DFT results

When p-type conduction in Hg<sub>2</sub>ZnSe<sub>3</sub> (Cc) is calculated with HSE06 + spin-orbit coupling, the Seebeck coefficient at 900 K (doping 1e+18 per cm³) is -83 μV/K, the Seebeck coefficient at 900 K (doping 1e+19 per cm³) is 406 μV/K, the Seebeck coefficient at 900 K (doping 1e+20 per cm³) is 262 μV/K and the Seebeck coefficient at 900 K (doping 1e+21 per cm³) is 112 μV/K.
We ran HSE06 + spin-orbit coupling on holes in Ag2MgSnS4 (P-42m) and found that its Seebeck coefficient at 900 K (doping 1e+18 per cm³) is 770 μV/K, its Seebeck coefficient at 900 K (doping 1e+19 per cm³) is 572 μV/K, its Seebeck coefficient at 900 K (doping 1e+20 per cm³) is 375 μV/K and its Seebeck coefficient at 900 K (doping 1e+21 per cm³) is 193 μV/K.
We ran HSE06 + spin-orbit coupling on n-type carriers in Bi<sub>2</sub>SeS<sub>2</sub> (Immm) and found that its Seebeck coefficient at 900 K (doping 1e+18 per cm³) is -93 μV/K, its Seebeck coefficient at 900 K (doping 1e+19 per cm³) is -264 μV/K, its Seebeck coefficient at 900 K (doping 1e+20 per cm³) is -192 μV/K and its Seebeck coefficient at 900 K (doping 1e+21 per cm³) is -74 μV/K.
We ran r2SCAN + spin-orbit coupling on electrons in Cu2CdGeTe3S (Cm) (remark: The undoped crystal's own electrons and holes change the coefficient by 10 μV/K or more up to 10¹⁸ per cm³ at 300 K, up to 10¹⁹ at 600 K and up to 10¹⁹ at 900 K, and the second set's often at heavier doping and lower temperature too. Those values hang on the gap, and on giving electrons and holes the same relaxation time. r2SCAN usually makes a gap too narrow. HSE06 gives these bands a gap of 0.66 eV) and found that its Seebeck coefficient at 900 K (doping 1e+18 per cm³) is -62 μV/K, its Seebeck coefficient at 900 K (doping 1e+19 per cm³) is -116 μV/K, its Seebeck coefficient at 900 K (doping 1e+20 per cm³) is -152 μV/K and its Seebeck coefficient at 900 K (doping 1e+21 per cm³) is -63 μV/K.
We ran HSE06 + spin-orbit coupling on n-type carriers in CaYCuS<sub>3</sub> (Cmcm) and found that its Seebeck coefficient at 900 K (doping 1e+18 per cm³) is -600 μV/K, its Seebeck coefficient at 900 K (doping 1e+19 per cm³) is -402 μV/K, its Seebeck coefficient at 900 K (doping 1e+20 per cm³) is -212 μV/K and its Seebeck coefficient at 900 K (doping 1e+21 per cm³) is -69 μV/K.
When n-type carriers in ZnAlAsS (R3m) is calculated with HSE06 + spin-orbit coupling, the Seebeck coefficient at 900 K (doping 1e+18 per cm³) is -450 μV/K, the Seebeck coefficient at 900 K (doping 1e+19 per cm³) is -260 μV/K and the Seebeck coefficient at 900 K (doping 1e+20 per cm³) is -135 μV/K.
When electrons in Sr2Ti3O8 (C2/m) is calculated with r2SCAN + spin-orbit coupling, the Seebeck coefficient at 900 K (doping 1e+18 per cm³) is -816 μV/K, the Seebeck coefficient at 900 K (doping 1e+19 per cm³) is -618 μV/K, the Seebeck coefficient at 900 K (doping 1e+20 per cm³) is -419 μV/K and the Seebeck coefficient at 900 K (doping 1e+21 per cm³) is -222 μV/K.
When n-type carriers in zeta-Nb<sub>2</sub>O<sub>5</sub> is calculated with HSE06 + spin-orbit coupling, the Seebeck coefficient at 900 K (doping 1e+18 per cm³) is -791 μV/K, the Seebeck coefficient at 900 K (doping 1e+19 per cm³) is -593 μV/K, the Seebeck coefficient at 900 K (doping 1e+20 per cm³) is -396 μV/K and the Seebeck coefficient at 900 K (doping 1e+21 per cm³) is -208 μV/K.
We ran r2SCAN + spin-orbit coupling on n-type carriers in S (P3<sub>2</sub>21) and found that its Seebeck coefficient at 900 K (doping 1e+18 per cm³) is -712 μV/K, its Seebeck coefficient at 900 K (doping 1e+19 per cm³) is -514 μV/K, its Seebeck coefficient at 900 K (doping 1e+20 per cm³) is -317 μV/K and its Seebeck coefficient at 900 K (doping 1e+21 per cm³) is -134 μV/K.
We ran r2SCAN + spin-orbit coupling on n-type carriers in Rb<sub>2</sub>CuCl<sub>3</sub> (Pnma) and found that its Seebeck coefficient at 900 K (doping 1e+18 per cm³) is -533 μV/K, its Seebeck coefficient at 900 K (doping 1e+19 per cm³) is -336 μV/K and its Seebeck coefficient at 900 K (doping 1e+20 per cm³) is -154 μV/K.
We ran r2SCAN + spin-orbit coupling on p-type conduction in Sr<sub>2</sub>CaO<sub>3</sub> (P-3m1) and found that its Seebeck coefficient at 900 K (doping 1e+18 per cm³) is 861 μV/K, its Seebeck coefficient at 900 K (doping 1e+19 per cm³) is 662 μV/K, its Seebeck coefficient at 900 K (doping 1e+20 per cm³) is 465 μV/K and its Seebeck coefficient at 900 K (doping 1e+21 per cm³) is 271 μV/K.
We ran r2SCAN + spin-orbit coupling on n-type carriers in CuMg<sub>2</sub>GaSe<sub>4</sub> (I-42m) and found that its Seebeck coefficient at 900 K (doping 1e+18 per cm³) is -426 μV/K, its Seebeck coefficient at 900 K (doping 1e+19 per cm³) is -237 μV/K and its Seebeck coefficient at 900 K (doping 1e+20 per cm³) is -114 μV/K.